DFT results

Task: estimate the HSE result for HgGa4As4S in R3m (+1.2% biaxial strain in the (10-10) plane).
Answer: calculated smallest valence-to-conduction band gap at the same k-point 0.935 eV, E$_{strain}$ 2.948 meV/atom and mean in-plane stress (negative in compression) 1.736 GPa